compound & space group & system & functional & remark & result \\
\hline
monoclinic Br$_2$Cl$_3$F$_3$ & Cm & -2.4% uniaxial strain parallel to [010] & PBE+D3(BJ) & doubtful & hole mass (harmonic mean over directions) 3.684 m_e \\
monoclinic Pb$_3$Hf$_2$SnO$_9$ & Pm & fixed Pb$_3$Ti$_2$SnO$_9$ cell & DFT-PBEsol & doubtful & hole mass (harmonic mean over directions) 0.680 m_e \\
MgLaScO4 & I4mm & on the lattice of MgLaLuO4 & DFT-PBE & doubtful & hole mass (harmonic mean over directions) 2.268 m_e \\
trigonal ordered AlP$_{0.5}$Sb$_{0.5}$ & P3m1 & -1.5% uniaxial strain parallel to [11$\bar{2}$0] & DFT-r2SCAN & - & hole mass (harmonic mean over directions) 0.282 m_e; energy relative to the unstrained cell 1.888 meV/atom; uniaxial stress, positive in tension -1.646 GPa \\
AgInI$_2$ & - & nanosheet & DFT (LDA) & doubtful & hole mass (harmonic mean over directions) 0.511 m_e \\
HfPtS4 & P2/m & - & DFT-PBE & - & hole mass (harmonic mean over directions) 0.613 m_e \\
trigonal Cu$_2$InGaO$_4$ & P$\bar{3}$m1 & - & SCAN & doubtful & hole mass (harmonic mean over directions) 2.997 m_e \\
orthorhombic Ta$_2$O$_5$ & Pmm2 & - & DFT-PBEsol & - & hole mass (harmonic mean over directions) 1.839 m_e \\
tetragonal WO$_3$ & P$\bar{4}$2$_1$m & biaxially strained by +2.4% in the (001) plane & DFT-r2SCAN & doubtful & hole mass (harmonic mean over directions) 1.656 m_e \\
monoclinic TiSi$_2$O$_6$ & C2 & biaxially strained by +1% in the (100) plane & DFT-PBE & - & hole mass (harmonic mean over directions) 3.024 m_e; energy relative to the unstrained cell 0.486 meV/atom; mean in-plane stress, positive in tension 0.552 GPa \\
CuAlTe2 & - & sheet, +6% uniaxial strain in its plane, at right angles to a shortest lattice vector, other dimensions held & optB88-vdW & - & hole mass (harmonic mean over directions) 0.414 m_e; energy relative to the unstrained cell 22.70 meV/atom; uniaxial stress, positive in tension 2.741 N/m \\
trigonal ordered In$_{0.25}$Ga$_{0.75}$Se & P3m1 & - & PBE+D3(BJ) & - & hole mass (harmonic mean over directions) 0.189 m_e \\
orthorhombic ordered Hf$_{0.25}$Zr$_{0.75}$O$_2$ & C222 & - & DFT-PBEsol & doubtful & hole mass (harmonic mean over directions) 1.138 m_e \\
monoclinic GeZrO$_4$ & P2$_1$/m & - & DFT (LDA) & - & hole mass (harmonic mean over directions) 1.838 m_e \\
monoclinic GaAlNP & Cm & biaxially strained by -3% in the (010) plane & DFT (LDA) & - & hole mass (harmonic mean over directions) 0.297 m_e; energy relative to the unstrained cell 19.11 meV/atom; mean in-plane stress, positive in tension -6.653 GPa \\
monoclinic Rb$_2$Au$_2$I$_5$Cl & Cm & biaxially strained by -3% in the (100) plane & DFT (LDA) & doubtful & hole mass (harmonic mean over directions) 0.275 m_e \\